{"compound": "hexagonal NiSe", "space_group": "P63/mmc", "method": "PBE", "formation energy from the elements [eV/atom]": -0.23, "lab value": "NiSe (phase not stated): formation enthalpy -14.7 kcal/mol (precipitated)"}
{"compound": "Sr2GdBiO6", "space_group": "P2_1/c", "method": "r2SCAN", "formation energy from the elements [eV/atom]": -2.63}
{"compound": "Os5ZnB4", "space_group": "P-6m2", "method": "PBE", "formation energy from the elements [eV/atom]": -0.14}
{"compound": "Li5AlS4", "space_group": "I-42m", "method": "PBE", "formation energy from the elements [eV/atom]": -1.26}
{"compound": "CsB2F7", "space_group": "Fmm2", "method": "PBE", "formation energy from the elements [eV/atom]": -2.94}
{"compound": "Y8Co2Zn7", "space_group": "P2/m", "method": "r2SCAN", "formation energy from the elements [eV/atom]": -0.29}
{"compound": "HgCdB4O8", "space_group": "P-4", "method": "r2SCAN", "formation energy from the elements [eV/atom]": -2.04}
{"compound": "magnesium tetrafluoroborate", "space_group": "P-3m1", "method": "vdW-DF-cx", "formation energy from the elements [eV/atom]": -3.06}
{"compound": "Li4Y3Al7", "space_group": "Immm", "method": "PBE", "formation energy from the elements [eV/atom]": -0.28}
{"compound": "CsNiMnF6", "space_group": "Imma", "method": "r2SCAN+U", "formation energy from the elements [eV/atom]": -2.75}
{"compound": "BaSr2As2", "space_group": "Pnma", "method": "r2SCAN", "formation energy from the elements [eV/atom]": -1.28}
{"compound": "Rb2MnTiCl6", "space_group": "C2/m", "method": "HSE06", "formation energy from the elements [eV/atom]": -1.92}
{"compound": "KSc2InTe4", "space_group": "P2/m", "method": "r2SCAN+rVV10", "formation energy from the elements [eV/atom]": -1.24}
{"compound": "Cs2HgAsBr6", "space_group": "Fm-3m", "method": "r2SCAN+rVV10", "formation energy from the elements [eV/atom]": -1.12}
{"compound": "La4Rh3Te4", "space_group": "Imm2", "method": "PBE", "formation energy from the elements [eV/atom]": -1.20}
{"compound": "Li5BiS4", "space_group": "Aem2", "method": "r2SCAN+rVV10", "formation energy from the elements [eV/atom]": -1.22}
{"compound": "LiVMoO4", "space_group": "Imma", "method": "r2SCAN", "formation energy from the elements [eV/atom]": -2.29}
{"compound": "ordered CsI0.5Br0.5", "space_group": "R-3m", "method": "HSE06", "formation energy from the elements [eV/atom]": -1.81}
{"compound": "ordered Y2GeBr0.5Cl1.5", "space_group": "Pmm2", "method": "HSEsol", "formation energy from the elements [eV/atom]": -1.77}
{"compound": "Sc5Ta3N6", "space_group": "R-3m", "method": "r2SCAN", "formation energy from the elements [eV/atom]": -1.77}
{"compound": "VSe4", "space_group": "C2/c", "method": "r2SCAN+rVV10", "formation energy from the elements [eV/atom]": -0.49}
{"compound": "CeTaN3", "space_group": "Pnma", "method": "r2SCAN", "formation energy from the elements [eV/atom]": -1.54}
{"compound": "CsMnIO6", "space_group": "P312", "method": "r2SCAN", "formation energy from the elements [eV/atom]": -1.24}
{"compound": "pyrophyllite dehydroxylate (Al2Si4O11)", "method": "r2SCAN+rVV10", "formation energy from the elements [eV/atom]": -3.10}